DFT results

VMn3Ga2C2 [P3m1] was studied in LDA, where its DOS within ~0.2 eV of EF equals 0.715 states/eV per atom, its spin polarisation near the Fermi level equals -6.52 % and its maximum site-projected spin moment equals 2.101 Bohr magnetons.

Ta2CO [P3m1] was studied in MS1, where its DOS within ~0.2 eV of EF equals 0.146 states/eV per atom.

cubic ZrAuCuIn [F-43m] was studied in HSE03, where its DOS within ~0.2 eV of EF equals 0.333 states/eV per atom, its Fermi-surface average of vF equals 7.076 10⁵ m/s, its VRH shear modulus G equals 39.04 GPa, its VRH Young's modulus equals 106.3 GPa, its stiffness matrix element C11 equals 151.3 GPa and its stiffness matrix element C12 equals 116.5 GPa.

TiNb3 [Immm] was studied in r2SCAN+rVV10, where its DOS within ~0.2 eV of EF equals 1.440 states/eV per atom and its Fermi-surface average of vF equals 3.653 10⁵ m/s.

Mo3GeSi2 [P4/mmm] was studied in HSE06, where its DOS within ~0.2 eV of EF equals 0.862 states/eV per atom.

Within vdW-DF-cx, orthorhombic V2Al [Cmcm] (+3% biaxial strain in (010), no Poisson relaxation) is found to have a DOS within ~0.2 eV of EF of 0.969 states/eV per atom.

Within BEEF-vdW, orthorhombic TiNiCu [Cmcm] is found to have a DOS within ~0.2 eV of EF of 1.038 states/eV per atom.

Within optB88-vdW, cubic Au2In [Fd-3m] is found to have a DOS within ~0.2 eV of EF of 0.479 states/eV per atom.

monoclinic Pd4Si3Ge [Pm] was studied in PBEsol, where its DOS within ~0.2 eV of EF equals 0.237 states/eV per atom, its VRH shear modulus G equals 65.65 GPa, its VRH Young's modulus equals 173.7 GPa, its Poisson's ratio νH in the Hill approximation equals 0.323, its vL (polycrystal) equals 5.555 km/s and its shear sound speed (polycrystalline) equals 2.840 km/s.

FePt2Ni [P4/mmm] was studied in r2SCAN+SOC, where its DOS within ~0.2 eV of EF equals 0.607 states/eV per atom, its maximum site-projected spin moment equals 3.433 Bohr magnetons and its maximum absolute site-resolved orbital moment m_orb equals 0.069 Bohr magnetons.

Within HSE06, hexagonal FePb [P6/mmm] is found to have a DOS within ~0.2 eV of EF of 0.313 states/eV per atom, a spin polarisation near the Fermi level of 2.56 % and a maximum site-projected spin moment of 3.139 Bohr magnetons.

orthorhombic Mo2RuCu [Cmmm] was studied in LDA, where its DOS within ~0.2 eV of EF equals 0.674 states/eV per atom and its Fermi-surface average of vF equals 4.787 10⁵ m/s.

Within r2SCAN-L, tetragonal Ti4WPd3 [P4/mmm] is found to have a DOS within ~0.2 eV of EF of 1.236 states/eV per atom.

rhombohedral BaPdInAl [R3m] was studied in rMS-RPBEl, where its DOS within ~0.2 eV of EF equals 0.871 states/eV per atom and its Fermi-surface average of vF equals 3.765 10⁵ m/s.

Within LDA, cubic In3GaBi4 [P-43m] is found to have a DOS within ~0.2 eV of EF of 0.102 states/eV per atom.

Within revTPSS, orthorhombic Zr2Fe2Al [Immm] (uniaxial strain ε = -3% along [100]) is found to have a DOS within ~0.2 eV of EF of 0.757 states/eV per atom.

Within HSE06, tetragonal CaZnCuGe2 [I-4m2] is found to have a DOS within ~0.2 eV of EF of 0.155 states/eV per atom.

Within r2SCAN+rVV10, Nb3Co2Cu [P-3m1] (-1% uniaxial strain along [11-20]) is found to have a DOS within ~0.2 eV of EF of 0.795 states/eV per atom, a strain energy of 0.913 meV atom⁻¹ and a longitudinal stress in uniaxial tension (+) or compression (−) of -2.101 GPa.

cubic Pd3In [Pm-3m] (uniaxial strain ε = +1.6% along [110]) was studied in r²SCAN, where its DOS within ~0.2 eV of EF equals 0.722 states/eV per atom, its Fermi-surface average of vF equals 3.930 10⁵ m/s, its strain energy equals 1.095 meV atom⁻¹ and its longitudinal stress in uniaxial tension (+) or compression (−) equals 1.430 GPa.

orthorhombic PtCuAl2 [Cmme] was studied in HSE06, where its DOS within ~0.2 eV of EF equals 0.177 states/eV per atom.

tetragonal SrCuGe3 [I4mm] was studied in HISS, where its DOS within ~0.2 eV of EF equals 0.175 states/eV per atom.

Ga2Al2N3As [P3m1] (+3% biaxial strain in the (0001) plane) was studied in optB88-vdW, where its DOS within ~0.2 eV of EF equals 0.084 states/eV per atom.

Within HSE06, rhombohedral La2NCl [R-3m] (in the La2CCl lattice) is found to have a DOS within ~0.2 eV of EF of 0.280 states/eV per atom and a Fermi-surface average of vF of 3.813 10⁵ m/s.

Within TM, PbInN [P4/nmm] is found to have a DOS within ~0.2 eV of EF of 0.360 states/eV per atom.

Y2NiSi [Amm2] (on the lattice of Y2IrSi) was studied in PBEsol, where its DOS within ~0.2 eV of EF equals 0.985 states/eV per atom and its Fermi-surface average of vF equals 2.183 10⁵ m/s.

tetragonal SrFePtP2 [I-4m2] was studied in vdW-DF3-opt2, where its DOS within ~0.2 eV of EF equals 0.633 states/eV per atom.

trigonal LaYCu2Ga2 [P-3m1] was studied in HSE06, where its DOS within ~0.2 eV of EF equals 0.542 states/eV per atom.

cubic NiCu [Pm-3m] (in the PdCu lattice) was studied in OFR2, where its DOS within ~0.2 eV of EF equals 1.767 states/eV per atom, its Fermi-surface average of vF equals 1.697 10⁵ m/s, its spin polarisation near the Fermi level equals -59.56 % and its maximum site-projected spin moment equals 0.231 Bohr magnetons.

cubic Be5Cu [F-43m] (in the Be5Pd lattice) was studied in PBEsol, where its DOS within ~0.2 eV of EF equals 0.160 states/eV per atom, its free-carrier plasma energy averaged over all directions equals 6.000 eV and its direction-averaged ρλ equals 12.16 10⁻¹⁶ Ω m².

Within r²SCAN, SrPd [Cmcm] is found to have a DOS within ~0.2 eV of EF of 0.247 states/eV per atom, a Fermi-surface average of vF of 3.214 10⁵ m/s, a free-carrier plasma energy averaged over all directions of 1.891 eV and a direction-averaged ρλ of 64.45 10⁻¹⁶ Ω m².

Within r2SCAN+rVV10, cubic TiRu4Pt [F-43m] is found to have a DOS within ~0.2 eV of EF of 1.567 states/eV per atom.

AgCu [Amm2] was studied in MS-PBEl, where its DOS within ~0.2 eV of EF equals 0.325 states/eV per atom.